Simulation summary

Crystal  Space group  Theory  Result  experiment
monoclinic ordered RhSn0.25Ge0.75  No. 6  DFT (r2SCAN)  electrons per atom (filled shells, Ge 4s) 1.4; band centre from the Fermi level (filled shells, Ge 4s) -8.91 eV; electrons per atom (filled shells, Ge 4p) 2.6; band centre from the Fermi level (filled shells, Ge 4p) -3.60 eV  -
CaB3O4(OH)3·H2O  P21/c  DFT (r2SCAN)  energy above hull 3 meV/atom; cohesive energy 5.31 eV/atom; density 2.45 g/cm³  density = 2.4 g/cm³ (colemanite)